Computed values

| formula | space group | case | functional | remark | result |
|---|---|---|---|---|---|
| Hg2STe | P3m1 | - | PBEsol | doubtful | shear modulus (Hill average) 12.86 GPa; Young's modulus (Hill average) 35.39 GPa; elastic constant C11 64.70 GPa; elastic constant C12 40.08 GPa; elastic constant C13 34.20 GPa; elastic constant C33 82.36 GPa |
| LaPd2P2 | No. 139 | +1.2% equibiaxial strain in (001) | PBEsol | - | density of states within about 0.2 eV of the Fermi level 0.310 states/eV per atom; energy relative to the unstrained cell 2.610 meV/atom; mean in-plane stress, positive in tension 1.980 GPa |
| MoMnCo21B6 | F-43m | - | PBE | - | lattice constant a 10.43 Å |
| FeCdIn8 | No. 21 | - | PBEsol | - | density 7.485 g/cm³; mean distance to the nearest neighbour 2.701 Å; lattice constant a 6.892 Å; lattice constant b 10.51 Å; lattice constant c 6.660 Å; mean distance from the Fe site to its 8 nearest neighbours 2.677 Å |
| WMo3Te8 | No. 187 | uniaxially strained by -2% along [11-20] | rVV10 | - | lattice constant c 28.59 Å; density 7.854 g/cm³; mean distance to the nearest neighbour 2.756 Å; shortest distance from Te to its first shell of neighbours 2.755 Å; longest distance from Te to its first shell of neighbours 2.774 Å; mean transverse strain 0.437 % |
| tiemannite (mercury(II) selenide) | - | -1.2% equibiaxial strain in (001) | r2SCAN | - | energy relative to the unstrained cell 0.946 meV/atom; mean in-plane stress, positive in tension -0.434 GPa |
| Li2Be2GeS | No. 99 | - | RPBE | - | calculated smallest direct gap 0.899 eV |
| CuAu-ordered Ga2PAs | - | uniaxially strained by +0.5% along [001] | PBE+D3(BJ) | - | volume 21.6 Å³ per atom |